First-principles data

Formula & Case & Method & Remark & Result \\
\hline
a-InGaO (In:Ga = 2:1) & O atom (of a hydroxyl; neighbours In at 2.13 Å (which has 5 O), In at 2.14 Å (6 O); H at 0.977 Å; 0.98 Å from the defect) at interstitial H (charge +1; as a hydroxyl; nearest metals In at 2.6 Å, In at 2.8 Å, In at 2.8 Å, Ga at 3.3 Å and In at 3.6 Å), 1 eV broadening applied, energy calibrant: measured ZnO peak & r2SCAN with a full core hole & not checked against measurements; a learned potential made the glass & O K-edge XANES peak height (absolute cross section, peak 1 of 5) 0.70 Mb; σ_peak (O K-edge, 2nd of 5 peaks) 1.11 Mb; oxygen K-edge X-ray absorption cross section at peak 3 of 5 0.93 Mb; absolute height of the 4th of 5 oxygen K-edge XAS peaks 0.84 Mb; absolute height of the 5th of 5 oxygen K-edge XAS peaks 0.50 Mb \\
a-GaZnO (Ga:Zn = 1:2) & O atom (neighbours Ga at 1.81 Å (which has 4 O), Zn at 1.91 Å (4 O), Zn at 1.93 Å (4 O); 3.76 Å from the defect) at an O vacancy (charge 0; the missing O was bonded to 2 Ga and 1 Zn; nearest metals Ga at 1.6 Å, Ga at 1.6 Å, Zn at 2.9 Å, Zn at 3.4 Å and Zn at 3.4 Å), 1 eV broadening applied, energy calibrant: measured ZnO peak & r2SCAN with half a core hole & not checked against measurements; a learned potential made the glass; includes a lasting rearrangement of the glass & O K-edge XANES peak height (absolute cross section, peak 1 of 2) 1.45 Mb; σ_peak (O K-edge, 2nd of 2 peaks) 0.49 Mb \\
a-GaZnO (Ga:Zn = 5:1) & O atom (neighbours Ga at 1.89 Å (which has 4 O), Ga at 1.93 Å (4 O), Ga at 1.94 Å (4 O); 2.22 Å from the defect) at an O vacancy (charge +2; the missing O was bonded to 3 Ga; nearest metals Ga at 2.2 Å, Ga at 2.3 Å, Ga at 2.4 Å, Ga at 2.9 Å and Ga at 3.3 Å), 1 eV broadening applied, energy calibrant: measured ZnO peak & r2SCAN with half a core hole & not checked against measurements; a learned potential made the glass & O K-edge XANES peak height (absolute cross section, peak 1 of 3) 1.45 Mb; σ_peak (O K-edge, 2nd of 3 peaks) 1.10 Mb; oxygen K-edge X-ray absorption cross section at peak 3 of 3 0.49 Mb \\
a-GaZnO (Ga:Zn = 2:1) & O atom (neighbours Ga at 1.88 Å (which has 4 O), Ga at 1.92 Å (4 O), Zn at 2.05 Å (4 O), Zn at 2.11 Å (4 O)), pristine structure from quench run 6, 1 eV line broadening, absolute energy scale set by the measured peak of ZnO & r2SCAN with a full core hole & not checked against measurements; a learned potential made the glass & O K-edge XANES peak height (absolute cross section, peak 1 of 2) 1.23 Mb; σ_peak (O K-edge, 2nd of 2 peaks) 1.15 Mb \\
amorphous In-Zn oxide (In:Zn = 1:5) & O atom (neighbours Zn at 1.93 Å (which has 3 O), Zn at 1.94 Å (4 O), Zn at 2.01 Å (4 O), Zn at 2.13 Å (4 O); 1.95 Å from the defect) at an O vacancy (charge +2; the missing O was bonded to 4 Zn; nearest metals Zn at 2.1 Å, Zn at 2.4 Å, Zn at 2.5 Å, Zn at 3.1 Å and Zn at 3.2 Å), 1 eV broadening, energy scale calibrated to ZnO's measured peak & LAK with a full core hole on r2SCAN geometries & not checked against measurements; a learned potential made the glass; includes a lasting rearrangement of the glass & O K-edge XANES peak height (absolute cross section, peak 1 of 2) 1.14 Mb; σ_peak (O K-edge, 2nd of 2 peaks) 0.59 Mb \\
amorphous In-Ga-Zn-O (In:Ga:Zn = 2:1:2) & O atom (neighbours Zn at 1.97 Å (which has 4 O), In at 2.05 Å (4 O), In at 2.17 Å (6 O), Zn at 2.44 Å (5 O); 2.22 Å from the defect) at an O vacancy (charge +2; the missing O was bonded to 2 In, 1 Ga and 1 Zn; nearest metals Zn at 2.0 Å, Ga at 2.5 Å, In at 2.6 Å, In at 2.7 Å and Ga at 2.8 Å), 1 eV broadening applied, energy calibrant: measured ZnO peak & r2SCAN with a full core hole & not checked against measurements; a learned potential made the glass & O K-edge XANES peak height (absolute cross section, peak 1 of 3) 0.80 Mb; σ_peak (O K-edge, 2nd of 3 peaks) 0.97 Mb; oxygen K-edge X-ray absorption cross section at peak 3 of 3 0.44 Mb \\
a-GaZnO (Ga:Zn = 1:1) & O atom (neighbours Ga at 1.84 Å (which has 4 O), Ga at 1.86 Å (4 O), Zn at 1.98 Å (4 O)), pristine structure from quench run 7, 1 eV line broadening, absolute energy scale set by the measured peak of ZnO & r2SCAN with half a core hole & not checked against measurements; a learned potential made the glass & O K-edge XANES peak height (absolute cross section, peak 1 of 2) 0.90 Mb; σ_peak (O K-edge, 2nd of 2 peaks) 1.41 Mb \\
amorphous In-Ga-Zn-O (In:Ga:Zn = 1:1:2) & mean spectrum of 64 random O atoms, without defects, with a broadening of 1 eV, energy calibration based on the measured peak position of ZnO & r2SCAN with a full core hole & not checked against measurements; a learned potential made the glass & σ_peak of the O K-edge absorption (single peak) 0.94 Mb \\
amorphous In-Ga-Zn-O (In:Ga:Zn = 2:1:3) & O atom (neighbours Ga at 1.91 Å (which has 5 O), Zn at 2.07 Å (4 O), Zn at 2.08 Å (5 O), In at 2.31 Å (6 O), In at 2.43 Å (6 O)), defect-free, quenched sample 6, rearranged to a lower-energy structure, broadened by 1 eV, energy axis aligned to the experimental ZnO peak & r2SCAN with a full core hole & not checked against measurements; a learned potential made the glass & O K-edge XANES peak height (absolute cross section, peak 1 of 4) 0.85 Mb; σ_peak (O K-edge, 2nd of 4 peaks) 0.77 Mb; oxygen K-edge X-ray absorption cross section at peak 3 of 4 0.79 Mb; absolute height of the 4th of 4 oxygen K-edge XAS peaks 0.76 Mb \\
amorphous In-Ga-Zn-O (In:Ga:Zn = 2:2:1) & O atom (neighbours Zn at 2.06 Å (which has 4 O), In at 2.13 Å (5 O), In at 2.13 Å (5 O), In at 2.19 Å (6 O)), pristine structure from quench run 5, 1 eV line broadening, absolute energy scale set by the measured peak of ZnO & r2SCAN with half a core hole & not checked against measurements; a learned potential made the glass & O K-edge XANES peak height (absolute cross section, peak 1 of 2) 1.26 Mb; σ_peak (O K-edge, 2nd of 2 peaks) 0.99 Mb \\
a-InZnO (In:Zn = 2:1) & O atom (neighbours In at 2.08 Å (which has 5 O), In at 2.23 Å (6 O), In at 2.24 Å (5 O), In at 2.28 Å (6 O)), pristine structure from quench run 3, 1 eV line broadening, absolute energy scale set by the measured peak of ZnO & r2SCAN with a full core hole & not checked against measurements; a learned potential made the glass & O K-edge XANES peak height (absolute cross section, peak 1 of 3) 1.29 Mb; σ_peak (O K-edge, 2nd of 3 peaks) 0.81 Mb; oxygen K-edge X-ray absorption cross section at peak 3 of 3 0.41 Mb \\
amorphous In-Ga-Zn oxide (In:Ga:Zn = 3:2:1) & O atom (neighbours Ga at 1.83 Å (which has 4 O), In at 2.10 Å (6 O), In at 2.20 Å (6 O)), defect-free, quenched sample 2, 1 eV broadening, energy scale calibrated to ZnO's measured peak & r2SCAN with a full core hole & not checked against measurements; a learned potential made the glass & O K-edge XANES peak height (absolute cross section, peak 1 of 3) 1.00 Mb; σ_peak (O K-edge, 2nd of 3 peaks) 1.03 Mb; oxygen K-edge X-ray absorption cross section at peak 3 of 3 0.49 Mb \\
amorphous In-Ga-Zn oxide (In:Ga:Zn = 5:1:3) & O atom (neighbours Ga at 2.00 Å (which has 6 O), In at 2.14 Å (6 O), In at 2.19 Å (6 O), In at 2.25 Å (5 O)), defect-free, quenched sample 6, 1 eV broadening, energy scale calibrated to ZnO's measured peak & r2SCAN with a full core hole & not checked against measurements; a learned potential made the glass & O K-edge XANES peak height (absolute cross section, peak 1 of 3) 0.99 Mb; σ_peak (O K-edge, 2nd of 3 peaks) 0.69 Mb; oxygen K-edge X-ray absorption cross section at peak 3 of 3 0.84 Mb \\
amorphous In-Zn oxide (In:Zn = 1:3) & O atom (of a hydroxyl; neighbours Zn at 2.01 Å (which has 4 O), In at 2.10 Å (5 O), In at 2.54 Å (6 O); H at 0.997 Å; 1.0 Å from the defect) at interstitial H (charge +1; as a hydroxyl; nearest metals Zn at 2.3 Å, Zn at 2.5 Å, In at 2.8 Å, In at 2.8 Å and In at 3.0 Å), 1 eV broadening, energy scale calibrated to ZnO's measured peak & r2SCAN with a full core hole & not checked against measurements; a learned potential made the glass; includes a lasting rearrangement of the glass & O K-edge XANES peak height (absolute cross section, peak 1 of 2) 1.34 Mb; σ_peak (O K-edge, 2nd of 2 peaks) 0.74 Mb \\
amorphous In-Ga-Zn-O (In:Ga:Zn = 1:4:1) & O atom (of a hydroxyl; neighbours Ga at 2.03 Å (which has 5 O), In at 2.22 Å (6 O), In at 2.23 Å (5 O); H at 0.963 Å; 0.96 Å from the defect) at interstitial H (charge +1; as a hydroxyl; nearest metals Zn at 2.4 Å, Ga at 2.5 Å, Ga at 2.5 Å, In at 2.7 Å and In at 2.8 Å), 1 eV broadening applied, energy calibrant: measured ZnO peak & LAK with a full core hole on r2SCAN geometries & not checked against measurements; a learned potential made the glass & O K-edge XANES peak height (absolute cross section, peak 1 of 2) 1.63 Mb; σ_peak (O K-edge, 2nd of 2 peaks) 0.69 Mb \\
a-InZnO (In:Zn = 1:2) & O atom (neighbours Zn at 1.96 Å (which has 5 O), Zn at 1.97 Å (4 O), In at 2.13 Å (6 O), In at 2.25 Å (6 O)), pristine structure from quench run 5, 1 eV line broadening, absolute energy scale set by the measured peak of ZnO & LAK with a full core hole on r2SCAN geometries & not checked against measurements; a learned potential made the glass & O K-edge XANES peak height (absolute cross section, peak 1 of 3) 0.77 Mb; σ_peak (O K-edge, 2nd of 3 peaks) 0.79 Mb; oxygen K-edge X-ray absorption cross section at peak 3 of 3 0.69 Mb \\
amorphous In-Ga oxide (In:Ga = 1:1) & O atom (neighbours Ga at 1.85 Å (which has 4 O), Ga at 1.88 Å (5 O), In at 2.21 Å (5 O); 3.9 Å from the defect) at an O vacancy (charge +2; the missing O was bonded to 2 In and 1 Ga; nearest metals In at 2.1 Å, In at 2.7 Å, Ga at 3.0 Å, Ga at 3.0 Å and Ga at 3.2 Å), 1 eV broadening, energy scale calibrated to ZnO's measured peak & LAK with a full core hole on r2SCAN geometries & not checked against measurements; a learned potential made the glass; includes a lasting rearrangement of the glass & O K-edge XANES peak height (absolute cross section, peak 1 of 2) 1.04 Mb; σ_peak (O K-edge, 2nd of 2 peaks) 0.88 Mb \\
amorphous In-Ga oxide (In:Ga = 3:1) & mean spectrum of 8 random O atoms, defect-free, quenched sample 6, 1 eV broadening, energy scale calibrated to ZnO's measured peak & r2SCAN with half a core hole & not checked against measurements; a learned potential made the glass & O K-edge XANES peak height (absolute cross section, peak 1 of 2) 0.96 Mb; σ_peak (O K-edge, 2nd of 2 peaks) 0.86 Mb \\
a-InGaO (In:Ga = 1:2) & O atom (neighbours Ga at 1.91 Å (which has 4 O), Ga at 1.91 Å (5 O), In at 2.12 Å (6 O), In at 2.58 Å (6 O)), pristine structure from quench run 4, 1 eV line broadening, absolute energy scale set by the measured peak of ZnO & r2SCAN with half a core hole & not checked against measurements; a learned potential made the glass & O K-edge XANES peak height (absolute cross section, peak 1 of 3) 0.96 Mb; σ_peak (O K-edge, 2nd of 3 peaks) 1.16 Mb; oxygen K-edge X-ray absorption cross section at peak 3 of 3 1.07 Mb \\
amorphous In-Ga-Zn oxide (In:Ga:Zn = 2:1:1) & O atom (neighbours Ga at 1.90 Å (which has 4 O), In at 2.11 Å (5 O), In at 2.21 Å (6 O), Zn at 2.25 Å (5 O); 3.72 Å from the defect) at an O vacancy (charge 0; the missing O was bonded to 2 In, 1 Ga and 1 Zn; nearest metals Ga at 2.2 Å, Zn at 2.2 Å, In at 2.3 Å, In at 2.6 Å and In at 3.0 Å), 1 eV broadening, energy scale calibrated to ZnO's measured peak & r2SCAN with half a core hole & not checked against measurements; a learned potential made the glass; includes a lasting rearrangement of the glass & O K-edge XANES peak height (absolute cross section, peak 1 of 3) 1.13 Mb; σ_peak (O K-edge, 2nd of 3 peaks) 1.20 Mb; oxygen K-edge X-ray absorption cross section at peak 3 of 3 0.59 Mb \\
amorphous In-Ga-Zn-O (In:Ga:Zn = 1:3:6) & O atom (neighbours Zn at 2.03 Å (which has 4 O), In at 2.08 Å (5 O), Zn at 2.09 Å (5 O), In at 2.20 Å (6 O)), pristine structure from quench run 5, 1 eV line broadening, absolute energy scale set by the measured peak of ZnO & r2SCAN with a full core hole & not checked against measurements; a learned potential made the glass & O K-edge XANES peak height (absolute cross section, peak 1 of 2) 0.94 Mb; σ_peak (O K-edge, 2nd of 2 peaks) 0.73 Mb \\
amorphous In-Ga-Zn-O (In:Ga:Zn = 3:1:1) & mean spectrum of 8 random O atoms, pristine structure from quench run 5, 1 eV line broadening, absolute energy scale set by the measured peak of ZnO & r2SCAN with half a core hole & not checked against measurements; a learned potential made the glass & O K-edge XANES peak height (absolute cross section, peak 1 of 2) 0.96 Mb; σ_peak (O K-edge, 2nd of 2 peaks) 0.94 Mb \\
a-InGaZnO₄ (low density, 5.24 g/cc) & O atom (neighbours Zn at 1.91 Å (which has 3 O), Ga at 1.91 Å (3 O), Zn at 1.92 Å (4 O), Zn at 2.11 Å (4 O); 2.74 Å from the defect) at an O vacancy (charge 0; the missing O was bonded to 1 In, 1 Ga and 1 Zn; nearest metals In at 1.4 Å, Ga at 1.4 Å, Zn at 2.6 Å, Zn at 3.4 Å and Zn at 3.5 Å), 1 eV broadening applied, energy calibrant: measured ZnO peak & r2SCAN with a full core hole & not checked against measurements; a learned potential made the glass & O K-edge XANES peak height (absolute cross section, peak 1 of 4) 1.04 Mb; σ_peak (O K-edge, 2nd of 4 peaks) 0.92 Mb; oxygen K-edge X-ray absorption cross section at peak 3 of 4 0.55 Mb; absolute height of the 4th of 4 oxygen K-edge XAS peaks 0.43 Mb \\
amorphous In-Ga oxide (In:Ga = 1:5) & O atom (neighbours Ga at 1.88 Å (which has 5 O), Ga at 1.89 Å (5 O), Ga at 1.98 Å (4 O); 2.93 Å from the defect) at an O vacancy (charge 0; the missing O was bonded to 3 Ga; nearest metals Ga at 1.4 Å, Ga at 1.7 Å, Ga at 2.8 Å, Ga at 3.1 Å and Ga at 3.3 Å), 1 eV broadening, energy scale calibrated to ZnO's measured peak & r2SCAN with half a core hole & not checked against measurements; a learned potential made the glass; includes a lasting rearrangement of the glass & O K-edge XANES peak height (absolute cross section, peak 1 of 4) 0.80 Mb; σ_peak (O K-edge, 2nd of 4 peaks) 0.70 Mb; oxygen K-edge X-ray absorption cross section at peak 3 of 4 0.97 Mb; absolute height of the 4th of 4 oxygen K-edge XAS peaks 1.24 Mb \\
amorphous In-Ga-Zn-O (In:Ga:Zn = 3:1:2) & O atom (neighbours Ga at 1.87 Å (which has 4 O), Zn at 1.99 Å (4 O), Zn at 2.14 Å (4 O), Ga at 2.14 Å (5 O)), pristine structure from quench run 5, 1 eV line broadening, absolute energy scale set by the measured peak of ZnO & r2SCAN with a full core hole & not checked against measurements; a learned potential made the glass & O K-edge XANES peak height (absolute cross section, peak 1 of 4) 1.53 Mb; σ_peak (O K-edge, 2nd of 4 peaks) 1.16 Mb; oxygen K-edge X-ray absorption cross section at peak 3 of 4 0.36 Mb; absolute height of the 4th of 4 oxygen K-edge XAS peaks 0.40 Mb \\
amorphous Ga-Zn oxide (Ga:Zn = 1:5) & O atom (neighbours Ga at 1.86 Å (which has 5 O), Ga at 1.90 Å (4 O), Zn at 2.04 Å (4 O), Zn at 2.17 Å (4 O)), defect-free, quenched sample 6, 1 eV broadening, energy scale calibrated to ZnO's measured peak & LAK with a full core hole on r2SCAN geometries & not checked against measurements; a learned potential made the glass & O K-edge XANES peak height (absolute cross section, peak 1 of 3) 1.34 Mb; σ_peak (O K-edge, 2nd of 3 peaks) 0.53 Mb; oxygen K-edge X-ray absorption cross section at peak 3 of 3 0.51 Mb \\
amorphous In-Ga-Zn oxide (In:Ga:Zn = 2:3:1) & O atom (neighbours Ga at 1.80 Å (which has 4 O), Ga at 1.86 Å (5 O)), defect-free, quenched sample 4, 1 eV broadening, energy scale calibrated to ZnO's measured peak & LAK with a full core hole on r2SCAN geometries & not checked against measurements; a learned potential made the glass & O K-edge XANES peak height (absolute cross section, peak 1 of 4) 1.06 Mb; σ_peak (O K-edge, 2nd of 4 peaks) 0.83 Mb; oxygen K-edge X-ray absorption cross section at peak 3 of 4 0.62 Mb; absolute height of the 4th of 4 oxygen K-edge XAS peaks 0.36 Mb \\
amorphous Ga2O3 & O atom (of a hydroxyl; neighbours Ga at 1.89 Å (which has 4 O), Ga at 1.92 Å (4 O); H at 0.973 Å; 0.97 Å from the defect) at interstitial H (charge +1; as a hydroxyl; nearest metals Ga at 2.4 Å, Ga at 2.5 Å, Ga at 2.7 Å, Ga at 3.0 Å and Ga at 3.5 Å), 1 eV broadening, energy scale calibrated to ZnO's measured peak & r2SCAN with a full core hole & not checked against measurements; a learned potential made the glass; includes a lasting rearrangement of the glass & O K-edge XANES peak height (absolute cross section, peak 1 of 2) 1.70 Mb; σ_peak (O K-edge, 2nd of 2 peaks) 1.19 Mb \\
a-InZnO (In:Zn = 1:1) & O atom (neighbours Zn at 2.03 Å (which has 4 O), Zn at 2.03 Å (4 O), In at 2.12 Å (5 O), In at 2.21 Å (5 O)), pristine structure from quench run 7, 1 eV line broadening, absolute energy scale set by the measured peak of ZnO & r2SCAN with a full core hole & not checked against measurements; a learned potential made the glass & O K-edge XANES peak height (absolute cross section, peak 1 of 4) 0.74 Mb; σ_peak (O K-edge, 2nd of 4 peaks) 0.85 Mb; oxygen K-edge X-ray absorption cross section at peak 3 of 4 0.84 Mb; absolute height of the 4th of 4 oxygen K-edge XAS peaks 0.39 Mb \\
non-crystalline In₂O₃ & O atom (neighbours In at 2.04 Å (which has 4 O), In at 2.07 Å (5 O), In at 2.13 Å (5 O); 2.83 Å from the defect) at an O vacancy (charge +2; the missing O was bonded to 3 In; nearest metals In at 2.3 Å, In at 2.4 Å, In at 3.3 Å, In at 3.4 Å and In at 4.0 Å), 1 eV broadening applied, energy calibrant: measured ZnO peak & r2SCAN with a full core hole & not checked against measurements; a learned potential made the glass; includes a lasting rearrangement of the glass & O K-edge XANES peak height (absolute cross section, peak 1 of 3) 1.25 Mb; σ_peak (O K-edge, 2nd of 3 peaks) 0.63 Mb; oxygen K-edge X-ray absorption cross section at peak 3 of 3 0.50 Mb \\